{"compound": "LaSi2NbO8", "space_group": "I-4m2", "system": "(100) surface, 6.9 Å film", "method": "HSEsol", "calculated lowest direct band-gap energy E_dir [eV]": 4.136}
{"compound": "monoclinic Bi2Sb2Se3Te3", "space_group": "C2/m", "system": "atomically thin sheet, 2-layer", "method": "PBE+D3(BJ)", "calculated lowest direct band-gap energy E_dir [eV]": 0.405}
{"compound": "monoclinic ZrS2(010) slab", "space_group": "P2_1/c", "system": "film thickness 6.3 Å", "method": "PBE0@PBE", "calculated lowest direct band-gap energy E_dir [eV]": 2.757}
{"compound": "wolframite-type ScTaO4", "space_group": "P2/c", "method": "B3LYP", "calculated lowest direct band-gap energy E_dir [eV]": 6.104}
{"compound": "tetragonal Tl2CdSnTe4(100) slab", "space_group": "I-42m", "system": "film thickness 13.0 Å", "method": "PBE0@PBE", "calculated lowest direct band-gap energy E_dir [eV]": 1.975}
{"compound": "α-Ga2O3(0001) slab", "space_group": "R-3c", "system": "film thickness 9.1 Å", "method": "rSCAN", "calculated lowest direct band-gap energy E_dir [eV]": 3.278, "observed": "bulk Ga2O3 (corundum, R-3c): smallest direct gap = 5.32 eV"}
{"compound": "hexagonal-diamond Ge(11-20) slab", "space_group": "P6_3/mmc", "system": "6.0 Å thick hydrogen-passivated film", "method": "GGA-PBEsol", "calculated lowest direct band-gap energy E_dir [eV]": 2.236}
{"compound": "W4Se7S", "space_group": "R3m", "system": "sheet, 1 layer", "method": "HSE06@PBE", "calculated lowest direct band-gap energy E_dir [eV]": 2.046}